Within DFT-HSE06, monoclinic Ti2Nb4Mo8AlAg (space group C2/m, No. 12) is found to have a mixing enthalpy with respect to R$\bar{3}$m TiNb$_{2}$Mo$_{4}$Al and R$\bar{3}$m TiNb$_{2}$Mo$_{4}$Ag of -3.638 meV per atom.